Calculated properties

* La3Ir2Pd2Sn4 in Immm, orthorhombic: r²SCAN electrons per atom (filled shells, Pd 4d) 9.3, band centre from the Fermi level (filled shells, Pd 4d) -3.06 eV, electrons per atom (filled shells, Sn 5s) 1.3, band centre from the Fermi level (filled shells, Sn 5s) -7.81 eV, electrons per atom (filled shells, Sn 5p) 2.8, band centre from the Fermi level (filled shells, Sn 5p) -2.73 eV
* Ag6MnGeS8 in F-43m: r²SCAN electrons per atom (filled shells, Ge 4p) 2.2, electrons per atom (filled shells, S 3p) 4.7, band centre from the Fermi level (filled shells, S 3p) -3.23 eV